Compound	Symmetry	Case	Theory	Remark	Result	observed
tetragonal magnesium cadmium oxide (Mg2CdO3)	I4/mmm	(110) facet, thickness t = 8.9 Å	PBE0@PBE	-	VBM depth below vacuum 6.15 eV	-
CaF2-type cobalt disilicide	-	Co-site Cu (CuCo), site fraction 1/8	PBE	-	cell length a 5.381 angstrom; average distance from the impurity site to the 8 nearest atoms 2.403 angstrom; atomic volume change ΔΩ/Ω0 1.236 %	-
tetragonal Na6AsPS8	P-4	-	PBEsol	-	average volume per atom 21.1 A^3/atom	-
triclinic Ge4Si	P-1	neutral Si antisite on the Ge site (SiGe) (site 4 of 4), 30-atom host supercell, Ge-rich regime	LAK	doubtful: it includes the strain energy of another functional's geometry	E_form -0.04 eV	-
WSSe	P-3m1	sheet, 2 layers	r²SCAN+rVV10	doubtful	conduction band minimum below the vacuum level 3.40 eV	-
trigonal K3ClI2	P-3m1	I-site Te (TeI), site fraction 1/8	PBEsol	-	energy of substitution 2.78 eV	-
MnP-type nickel monosilicide	Pnma	(001) facet, thickness t = 11.2 Å	AM05	-	work function Φ 4.25 eV	NiSi (Pnma): work function 4.82 eV
trigonal GaIn3Se3S	P3m1	neutral Se antisite on the S site (SeS), 32-atom host supercell, chemical potentials taken from the elemental phases	PBE+D3(BJ)	-	E_form 0.23 eV	-
orthorhombic zirconium lead hydride (ZrPbH3)	Cmcm	-	PBE	-	calculated electronic band gap 0.00 eV	-
D022 Pd3V	-	(100) facet, thickness t = 3.8 Å	PBEsol	-	E_surf 2.10 J m-2	-
titanium(IV) oxide(B)	-	(100) facet, thickness t = 5.8 Å	BLYP	doubtful: it includes the strain energy of another functional's geometry	E_surf 0.32 J m-2	TiO2 (rutile, P42/mnm): mean surface energy 2.2 J/m² (anhydrous surface)
rhombohedral bismuth selenide (Bi3Se4)	R-3m	sheet, 2 layers thick	LDA	-	work function Φ 4.81 eV	-
monoclinic Sn5GeSi2	Cm	-	vdW-DF-C09	-	average volume per atom 30.0 A^3/atom	-
HfSnS2Se2	P3m1	Sb substituting for S (next to 3 Hf), 1 in 8	PBE+D3(BJ)	-	energy of substitution 3.06 eV	-
rhombohedral GaAlScInO6	R3	-	SevenNet-0 (machine-learned potential)	-	Voigt–Reuss–Hill shear modulus 73.98 GPa; Young's modulus (Voigt–Reuss–Hill average) 195.7 GPa; elastic stiffness constant C11 304.5 GPa; elastic stiffness constant C12 149.9 GPa; elastic stiffness constant C13 117.9 GPa; elastic stiffness constant C33 279.3 GPa	-
rhombohedral Al5P4As	R3m	As-site Se (SeAs), site fraction 1/4	LAK	-	calculated largest gap near EF 2.161 eV; calculated gap between the highest occupied and lowest unoccupied levels 0.000 eV	-